Calculated properties

Within HSE06 on r2SCAN geometries, rutile GeO<sub>2</sub>:Zr (P42/mnm) with Zr_Ge on 6.25% of Ge sites, 2.2×10²¹ cm⁻³ (periodic charge-neutral doping, pristine r2SCAN lattice constants, SOC not included) (remark: not checked against measurements) is found to have a mean energy of the third-lowest Zr d level in the conduction band (above the valence band edge) of 6.93 eV, a bottom of the third-lowest Zr d level in the conduction band (above the valence band edge) of 6.89 eV, a top of the third-lowest Zr d level in the conduction band (above the valence band edge) of 6.99 eV, a filling of the third-lowest Zr d level in the conduction band of 0.0 % and a share on Zr of the third-lowest Zr d level in the conduction band of 70 %.